MoSn2 (P6222)
functional: DFT (PBEsol)
bulk modulus: 138 GPa

AlIn3O6 (R-3, rhombohedral)
functional: r2SCAN meta-GGA
lattice constant a: 5.304 Å
lattice constant c: 28.84 Å
density: 6.628 g/cm³
mean distance to the nearest neighbour: 2.031 Å

CoNi3W8 (Pm-3m, cubic)
functional: r2SCAN meta-GGA
net moment: 0.24 μB per atom

CuMnO3 (R-3, rhombohedral)
functional: PBE+U
volume: 10.1 Å³ per atom